First-principles data

crystal; symmetry; system; method; remark; result
Br7 Cd1 Li7 Mn6 S7; P2/m; -; r2SCAN+U+rVV10; -; "largest atomic magnetic moment 4.46 Bohr magnetons; volume magnetization μ_0M 0.00 T; magnetic energy difference ΔE = E_other − E_FM (lowest-energy other order) -37 meV per magnetic atom"
MoCrRh6; P-6m2; (0001) surface; r2SCAN+rVV10; -; E_surf 2.76 J/m^2
lithium scandium phosphide LiScP; P-62m; -; r2SCAN; -; "largest atomic magnetic moment 0.39 Bohr magnetons; volume magnetization μ_0M 0.20 T; Fermi-level spin polarization magnitude 41 %; magnetic energy difference ΔE = E_other − E_FM (lowest-energy other order) 10 meV per magnetic atom"
tantalum iridium arsenide Ta4Ir5As5; I-4; -; PBEsol; -; total magnetic moment per atom 0.00 μB per atom
Ni2SnO5; P2/m; -; r2SCAN+U+rVV10; -; "mass per unit volume 5.88 g/cc; formation energy with respect to competing phases 50 meV atom⁻¹"
barium silver zinc oxide BaAgZnO3; P1; -; r2SCAN; -; mean atomic volume 17.8 Å³ per atom
B1 Ge1 O5 Sc1; P-1; -; r2SCAN; -; total magnetic moment per atom 0.00 μB per atom
barium lead oxide BaPbO2; C2/c; -; r2SCANh; the crystal is unstable; energy change ΔE_rxn on separating out solid PbO 0.12 eV per formula unit of PbO
beryllium aluminum oxide Be15Al4O21; P31m; -; HSE06; -; mean atomic volume 7.4 Å³ per atom
zinc aluminum tantalum sulfide ZnAl2TaS6; I41md; -; r2SCAN+rVV10; -; "mass per unit volume 4.34 g/cc; formation energy with respect to competing phases 84 meV atom⁻¹; cohesive energy E_c 4.73 eV per atom"
MnCu2 intermetallic; C2/m; -; r2SCAN; -; total magnetic moment per atom 0.00 μB per atom
magnesium titanium chromium germanide MgTi5Cr6Ge6; Amm2; -; r2SCAN; -; enthalpy of formation -0.36 eV per atom
yttrium magnesium gallium oxide YMgGaO4; P-1; -; r2SCAN; -; total magnetic moment per atom 0.00 μB per atom
As1 Ir1 O5; Pnma; -; r2SCAN+rVV10; -; enthalpy of formation -0.97 eV per atom
Fe2IrBe intermetallic; P42/mmc; -; r2SCAN with spin-orbit coupling in second variation; -; orbital moment m_L of the most magnetic atom calculated with r²SCAN 0.069 Bohr magnetons
CuMgMnPtSe4; P-3m1; -; r2SCAN+rVV10; -; mean atomic volume 19.4 Å³ per atom